Computed values

- Al3Ni2 (P-3m1), Na diffusion via vacancies, on the Ni sublattice, in a pair with one Ni vacancy: optB86b-vdW on r²SCAN geometries (remark: not checked against measurements; an upper bound; activation energies built on it missed their lab check) migration barrier within the (001) plane 2.38 eV, upper bound on the 3D migration barrier 3.15 eV, highest saddle-point energy for solute jumps, relative to the most stable solute–vacancy pair 1.67 eV
- diffusion of the interstitial N along the Σ5 (310)[001] symmetric tilt grain boundary in CsCl-type NiAl: RPBE (remark: not checked against measurements) migration barrier along [001] 0.49 eV, migration barrier along [1-30] 1.30 eV, excess migration barrier over bulk for the easiest direction 0.08 eV, migration barrier in the easiest direction minus the bulk's, plus the segregation energy -1.17 eV
- RuSi (Pm-3m), Rh diffusion via vacancies, on the Ru sublattice, in a pair with one Ru vacancy: RPBE on r²SCAN geometries (remark: not checked against measurements; an upper bound; sensitive to the numerical settings; activation energies built on it missed their lab check) migration energy for three-dimensional diffusion 3.67 eV, highest saddle-point energy for solute jumps, relative to the most stable solute–vacancy pair 2.86 eV
- Al2Cu (I4/mcm), K diffusion via vacancies, on the Al sublattice, in a pair with one Al vacancy: PBEsol on r²SCAN geometries (remark: not checked against measurements; activation energies built on it missed their lab check) migration energy along [001] 2.04 eV, upper bound on the 3D migration barrier 2.07 eV, highest saddle-point energy for solute jumps, relative to the most stable solute–vacancy pair 1.95 eV